Task: estimate the r2SCAN result for Ta (Im-3m) (in hydrostatic tension) (remark: past the first instability in r2SCAN).
Answer: volume change (at 8% mean linear strain) 26.0 %, volume change (at 10% mean linear strain) 33.1 %, volume change (at 12% mean linear strain) 40.5 %, volume change (at 14% mean linear strain) 48.2 %, volume change (at 16% mean linear strain) 56.1 % and volume change (at 18% mean linear strain) 64.3 %

Q: What does HSE06 on r²SCAN geometries give for a vacant Ge site at the 1/2⟨110⟩{001} Lomer edge dislocation in Ge (Fd-3m, #227) (Burgers vector 1/2⟨110⟩, line along ⟨110⟩, glide plane (001), core structure: 5/7 ring, one defect per 16.1 Å of line) (remark: the same calculation in r2SCAN missed its lab check in Si; an electronic state is unsure; the crystal between the cell's cores is strongly sheared)?
A: The binding energy to the dislocation (positive if they attract, charge 0) is 1.49 eV and the binding energy to the dislocation (positive if they attract, charge -2) is 1.64 eV.

Q: What does PBEsol on r²SCAN geometries give for the APB on (110) in BP (F-43m, #216) (remark: not checked against measurements)?
A: The fault energy is 533 mJ/m².

Task: estimate the scalar-relativistic ωB97M-V result for an isolated neutral Mg–Au atom pair (lowest-energy state found, zero impact parameter, as a function of c.m. collision energy) (remark: not checked against measurements).
Answer: distance of closest approach (at 1 eV) 1.901 Å, distance of closest approach (at 3 eV) 1.774 Å, distance of closest approach (at 10 eV) 1.555 Å, distance of closest approach (at 30 eV) 1.312 Å, distance of closest approach (at 100 eV) 1.038 Å and distance of closest approach (at 300 eV) 0.790 Å

Task: estimate the scalar-relativistic r²SCAN result for an isolated neutral Sb–I atom pair (lowest unrestricted SCF solution located).
Answer: net number of unpaired spins (0.9 Å apart) 2, net number of unpaired spins (1 Å apart) 2, net number of unpaired spins (1.1 Å apart) 2, net number of unpaired spins (1.2 Å apart) 2, net number of unpaired spins (1.3 Å apart) 2 and net number of unpaired spins (1.4 Å apart) 2

Q: What does harmonic transition-state theory on optB88-vdW//rev-vdW-DF2 give for the reaction CH3C(CH)N* → CH3CCH* + N* on Co/Si-terminated CoSi(100) (remark: the same calculation in rev-vdW-DF2 missed its lab check on barriers)?
A: The log10 of the forward rate constant in s⁻¹ (200 °C) is -1.8, the log10 of the forward rate constant in s⁻¹ (300 °C) is 0.8, the log10 of the forward rate constant in s⁻¹ (400 °C) is 2.7 and the log10 of the backward rate constant in s⁻¹ (300 °C, per site at unit coverages) is 6.0.

Q: What does optB88-vdW//rev-vdW-DF2 give for an adlayer of acac on Al-terminated RuAl(100) (1.61 nm² cell, acac: acetylacetonate) (remark: not checked against measurements)?
A: The mean formation energy per adsorbate (0.6 per nm², against CH4(g), H2O(g) and H2(g)) is 2.50 eV, the mean formation energy per adsorbate (2.5 per nm², against CH4(g), H2O(g) and H2(g)) is 2.37 eV, the mean formation energy per adsorbate (3.1 per nm², against CH4(g), H2O(g) and H2(g)) is 2.46 eV, the mean formation energy per adsorbate (3.7 per nm², against CH4(g), H2O(g) and H2(g)) is 2.78 eV and the mean formation energy per adsorbate (5.0 per nm², against CH4(g), H2O(g) and H2(g)) is 3.50 eV.

Q: What does HSE06 give for an O vacancy (charge +1; the missing O was bonded to 2 In and 1 Ga; nearest metals Ga at 1.9 Å, In at 1.9 Å, In at 2.5 Å, Zn at 3.2 Å and In at 3.5 Å) in underdense amorphous InGaZnO₄ of density 5.53 g/cm³ (remark: not checked against measurements; a learned potential made the glass)?
A: The energy relative to the mean of the two neighbouring charge states (positive if this form is never stable) is 0.96 eV.

Q: What does r²SCAN+rVV10 give for the band of the rock of SiH3 bonded to C (mixed with the motion of the slab's own bonds; the lower in wavenumber of 2 such; one mode per cell) at the reacting site after the step SiH4(g) → SiH3* + H* (at two bonded surface atoms (bare Si and bare C)) on otherwise hydrogen-terminated 4H-SiC(11-20) surface (1.1 nm² supercell) (remark: the product may have lower forms; less sure, as it couples to atoms that were held)?
A: The share of the named motion in the band is 63 %.

Task: estimate the DD-PBE0 on HSE06 geometries result for zirconium-site copper in m-ZrO₂ (charge +1, spin 1, about C1 symmetry, nucleus: Zr with 7 O at 2.07 to 2.19 Å, 4.46 Å from the atom with the most spin) (remark: a lower, rearranged state exists).
Answer: net spin on the atom (in its Voronoi cell) -0.019 electrons

Q: What does PBE0-D3(BJ) give for the gas-phase reaction SbBr3 + H2O → SbBr2(OH) + HBr (remark: not checked against measurements; the saddle lies below the separated products; the barrier from the reactants' complex may be much higher)?
A: The activation enthalpy at 298 K (one step, from separated reactants) is 44.3 kJ/mol and the activation entropy at 298 K and 1 bar (one step, from separated reactants) is -139 J/(mol K).

Task: estimate the r²SCAN+rVV10 on r²SCAN geometries result for an added aluminum atom in borosilicate glass with B:Si = 4:15 (charge state q = +3, electron chemical potential at midgap, average over the cells' most stable sites) (remark: not checked against measurements; the glass is a bond-switching model).
Answer: solution energy (against bulk Al) 4.47 eV and solution energy (against a free Al atom) 0.74 eV

Task: estimate the transition-state theory on rev-vdW-DF2//r²SCAN+rVV10 result for the reaction MoCl5 → MoCl4* + Cl* on OH-terminated disordered RuO₂ layer on Ru(0001) at 3.8 OH/nm², modelling native ruthenium oxide (1.57 nm² supercell, gas pressure 10 Pa) (remark: this method missed its lab check on sticking probabilities; a lower path may exist; includes a change of the surface's moments; includes a rearrangement of the surface; its electronic state is in doubt; one patch of a glass that a learned potential made; other bonds change too).
Answer: Arrhenius activation energy of the reaction from the adsorbed state (250 °C) 0.40 eV, log10 of the rate constant of the reaction from the adsorbed state in s⁻¹ (250 °C) 8.5 and log10 of the forward rate per site in s⁻¹, ignoring the reverse reaction (250 °C) 4.1

Q: What does r²SCAN+rVV10//rev-vdW-DF2 give for HCO* on F-precovered Mo(110), 10.7 F nm⁻² (1.12 nm² surface supercell) (remark: the same calculation in rev-vdW-DF2 missed its lab check on clean surfaces; the layer rearranges into a higher form than its reference, and a lower one may exist; the layer has a lower arrangement that the search missed)?
A: The formation energy (against CH4(g), H2O(g) and H2(g)) is 0.40 eV and the change in adsorption energy from the clean surface (positive if weaker) is 0.15 eV.

Task: estimate the LAK on r²SCAN geometries result for a Zn atom (bonded to 3 O and 1 H; to 4 O without the defect; 1.66 Å from the defect) at an O vacancy holding one H (charge -1; as H on metal; the missing O was bonded to 1 In, 1 Ga and 1 Zn; nearest metals Ga at 1.8 Å, Zn at 2.0 Å, In at 2.5 Å, Zn at 3.0 Å and Zn at 3.3 Å) in amorphous phase of In-Ga-Zn-O with 2:1:2 cation stoichiometry (remark: such values missed their lab check; a learned potential made the glass; it may ionize in a larger cell; metals trap two of the electrons, and in HSE06 such forms are almost never as stable as charge +1; includes a lasting rearrangement of the glass).
Answer: quadrupole coupling C_Q of ⁶⁷Zn -19.3 MHz

Q: What does r²SCAN + Landauer transport give for H at the interface of a Σ13 (431)[-111] symmetric tilt bicrystal of fcc Cu (interstitial solute, 3.07×10¹⁴ atoms/cm²) (remark: this method missed its lab check on pure metals' clean boundaries; the solute changed the boundary's structure; may not be converged)?
A: The specific resistance added to the clean boundary's is 0.076 fΩ m², the specific resistance is 0.218 fΩ m², the mean electron reflection probability is 20.1 % and the Landauer conductance per area is 0.9241 ×10¹⁵ S/m².

Task: estimate the optB88-vdW//r²SCAN+rVV10 result for the reaction Ru(acac)2(CO)2 → Ru(acac)2(CO)* + CO* (Ru(acac)2(CO)2 = bis(acetylacetonato)dicarbonylruthenium) at a full inhibitor layer of aniline (bound by aniline → C6H6N* + ½ H2; 1.9 per nm²) on clean (0001) surface of ruthenium (1.57 nm² surface unit cell) (remark: not checked against measurements).
Answer: transition-state energy (relative to the separated reactants) -1.86 eV, activation barrier (from the adsorbed state) 0.19 eV, shift of the transition-state energy by the inhibitor (inhibited less uninhibited surface, each at its best site) 1.01 eV and reaction energy (from the separated reactants to the adsorbed products) -2.10 eV

Task: estimate the a collision-limit estimate on ωB97M-V//PBE0-D3(BJ) result for the gas-phase reaction P(OH)3 → P(OH)2 + OH (remark: not checked against measurements).
Answer: log10 of an upper bound on the high-pressure rate constant in s⁻¹ (200 °C) -30.3, log10 of an upper bound on the high-pressure rate constant in s⁻¹ (300 °C) -21.8 and log10 of an upper bound on the high-pressure rate constant in s⁻¹ (400 °C) -15.8

Task: estimate the r2SCAN result for a Ga atom (bonded to 4 O; 2.62 Å from the defect) at interstitial H (charge -1; as a hydroxyl; nearest metals Ga at 2.5 Å, Ga at 2.6 Å, In at 2.7 Å, In at 2.7 Å and In at 2.8 Å) in amorphous phase of In-Ga-Zn-O with 2:1:1 cation stoichiometry (remark: such values missed their lab check; a learned potential made the glass; metals trap two of the electrons, and in HSE06 such forms are almost never as stable as charge +1; includes a lasting rearrangement of the glass).
Answer: quadrupole coupling C_Q of ⁷¹Ga 11.6 MHz and field-gradient asymmetry η 0.54

Q: What does scalar-relativistic MP2 give for an isolated neutral Zn–Se atom pair (lowest state found, referenced to the free atoms) (remark: not checked against measurements)?
A: The interaction energy (1.4 Å apart) is 14.74 eV, the interaction energy (1.5 Å apart) is 8.528 eV, the interaction energy (1.6 Å apart) is 4.509 eV, the interaction energy (1.8 Å apart) is 0.371 eV, the interaction energy (2 Å apart) is -1.022 eV and the interaction energy (2.2 Å apart) is -1.194 eV.

Task: estimate the RPBE//r²SCAN+rVV10 result for Si(110), with one H on each top Si atom, after replacing 4.8 H per nm² by Cl (1.25 nm² cell) (remark: r2SCAN+rVV10 missed its lab check on level shifts).
Answer: shift of the vacuum level from the unmodified surface (against the potential deep in the slab) 0.77 eV

Q: What does ωB97M-V/C-PCM//B3LYP-D4 give for the aqueous cleavage of the Ge-Ge bond of Ge(GeH3)(OH)2-GeH3 (a cluster model of germanium) by water (helped by F⁻) (3 further explicit waters, etchant at 1 mol/L, direct path with no adduct) (remark: this method missed its lab check; the change with temperature is unreliable; ωB97M-V's barriers for Ge and SiGe are far above those from measured etch rates)?
A: The log10 of the Eyring rate per bond in s⁻¹ (80 °C, 1 mol/L of etchant) is -4.7.

Q: What does LAK give for LaCu₂ (P6/mmm, #191) (structure optimized with r2SCAN)?
A: The product ρλ of resistivity and mean free path (constant mean free path, along a) is 10.0 ×10⁻¹⁶ Ω m², the product ρλ of resistivity and mean free path (constant mean free path, along c) is 15.7 ×10⁻¹⁶ Ω m² and the product ρλ of resistivity and mean free path (constant mean free path, from the conductivity's mean over directions) is 11.4 ×10⁻¹⁶ Ω m².

Task: estimate the scalar-relativistic LDA result for an isolated neutral He–Ba atom pair (lowest state found, referenced to the free atoms) (remark: not checked against measurements).
Answer: interaction energy (2.4 Å apart) 0.355 eV, interaction energy (2.6 Å apart) 0.251 eV, interaction energy (2.8 Å apart) 0.184 eV, interaction energy (3 Å apart) 0.134 eV, interaction energy (3.25 Å apart) 0.085 eV and interaction energy (3.5 Å apart) 0.050 eV

Q: What does r²SCAN + T-matrix and Boltzmann transport give for magnesium-site lithium in MgO (Fm-3m, #225) (charge state -1, free-carrier scattering neglected, defect concentration 1 × 10²⁰ cm⁻³) (remark: this method missed its lab check on dopants that give free carriers; the defect's scattering is probably a little low)?
A: The mean phonon-defect scattering rate (2 THz) is 0.080 ns⁻¹, the mean phonon-defect scattering rate (3 THz) is 0.31 ns⁻¹, the mean phonon-defect scattering rate (4 THz) is 0.86 ns⁻¹, the mean phonon-defect scattering rate (6 THz) is 5.3 ns⁻¹, the mean phonon-defect scattering rate (8 THz) is 34 ns⁻¹ and the mean phonon-defect scattering rate (12 THz) is 90 ns⁻¹.

Task: estimate the rev-vdW-DF2 result for the reaction AlF3* → AlF2* + F* on Al-terminated Al3Ta(110) (remark: this method missed its lab check; the top lies below the separated reactants or products).
Answer: activation barrier from the adsorbed reactant 0.74 eV and energy of the transition state relative to the gas-phase reactant -1.65 eV

Task: estimate the HSE06 on r²SCAN geometries result for one Sn interstitial in FSG (SiOF) with 7% F (charge state q = +1, arithmetic mean over cells) (remark: not checked against measurements; the glass is a bond-switching model; a lower path may be missing).
Answer: barrier to migrate 10 Å from its lowest site 1.11 eV

Q: What does HSE06 on r²SCAN geometries give for an O atom (bonded to 2 In, 1 Ga and 1 Zn; 3.03 Å from the defect) at interstitial H (charge -1; as H on metal; nearest metals In at 1.8 Å, In at 2.5 Å, In at 2.9 Å, In at 3.2 Å and Zn at 3.3 Å) in amorphous In-Ga-Zn oxide (In:Ga:Zn = 2:1:3) (remark: such values missed their lab check; a learned potential made the glass; usually not the lowest form at this charge)?
A: The quadrupole coupling C_Q of ¹⁷O is 2.55 MHz.

Task: estimate the r2SCAN result for arsenic on an indium site at an I2-type (0001) stacking fault in InN (P6₃mc, #186) (in the q = 0 charge state) (remark: the charge may not stay on the guest).
Answer: Bader charge of As (on the site nearest the fault plane) 2.11 e, distance from As to its nearest atom (on the site nearest the fault plane) 1.858 Å, Bader charge of As (far from the fault) 2.12 e, distance from As to its nearest atom (far from the fault) 1.856 Å and relaxation volume (far from the fault) -4.0 Å³

Task: estimate the PBEsol result for Sc/Ta co-substituted Pca2₁ HfO₂ (Sc on 6.25% of cation sites, Ta on 6.25% of cation sites) (zero stress, single Hf₂₈Sc₂Ta₂O₆₄ SQS, single domain, axis 1 ∥ long axis, axis 3 ∥ P (fluorite reference)) (remark: not checked against measurements).
Answer: piezoelectric constant e33 -1.32 C/m², piezoelectric constant e31 -1.66 C/m², piezoelectric constant e32 -1.43 C/m², piezoelectric constant e15 -0.26 C/m² and piezoelectric constant e24 0.69 C/m²

Q: What does ωB97M-V//ωB97X-D3(BJ) give for the gas-phase dissociation SeO(OH)2⁺ → SeO(OH) + OH⁺ (remark: not checked against measurements)?
A: The dissociation energy at 0 K is 5.33 eV.

Q: What does r²SCAN+rVV10 on rescaled rev-vdW-DF2 geometries give for one N atom filling a single Pt vacancy 1.0 Å beneath the Si-terminated (011) facet of PtSi (cell edges b₀ < a₀ < c₀, N sits off the site in the optimized structure) (remark: the same calculation in rev-vdW-DF2 missed its lab check on pure metals)?
A: The substitution energy (N taken from gaseous NH3 minus 3/2 H2, Pt returned to solid Pt) is 2.25 eV and the segregation energy (from the like site 4.0 Å deep, negative if this site is favored) is 0.01 eV.